First-principles data

Sr4ZnTi3O12 (Im-3m, #229) by r2SCAN -> net magnetic moment 0.1 μB/atom
K2CaCeTe4 (P2/m, #10) by r2SCAN + spin-orbit coupling -> valence spin splitting 0.00 meV, valence spin splitting coefficient α 0.00 eV Å, conduction spin splitting 0.00 meV, conduction spin splitting coefficient α 0.00 eV Å
Y6BTe5 (C2/m) by r2SCAN+rVV10 -> calculated band gap 0.0 eV
Ti3V3Pd2 (Pmm2, #25) by r2SCAN -> largest spin moment within a sphere 1.09 μB
Hf3Rh2CuZn3 (P-62m) by r2SCAN -> electrons per atom (filled shells, Hf 5d) 3.2, band centre from the Fermi level (filled shells, Hf 5d) -2.55 eV, electrons per atom (filled shells, Rh 4d) 8.4, band centre from the Fermi level (filled shells, Rh 4d) -3.19 eV, electrons per atom (filled shells, Cu 3d) 9.7, band centre from the Fermi level (filled shells, Cu 3d) -3.36 eV
Zr5SbP2 (I4/mcm) by r2SCAN -> elastic constant (C11) 259 GPa, elastic constant (C12) 71.3 GPa, elastic constant (C13) 84.4 GPa, elastic constant (C33) 236 GPa, elastic constant (C44) 87.3 GPa, elastic constant (C66) 83.0 GPa
PdCu5Al2 (Pbam, #55) by r2SCAN -> electrons per atom (filled shells, Pd 4d) 9.4, band centre from the Fermi level (filled shells, Pd 4d) -3.92 eV, electrons per atom (filled shells, Cu 3d) 9.7, band centre from the Fermi level (filled shells, Cu 3d) -3.42 eV, electrons per atom (filled shells, Al 3p) 2.6, band centre from the Fermi level (filled shells, Al 3p) -4.19 eV
TaVRuAl (F-43m, #216) by r2SCAN -> absorption of a small sphere in water (400 to 700 nm) 5.7 μm²/μm³, absorption of a small sphere in water (700 to 1350 nm) 0.57 μm²/μm³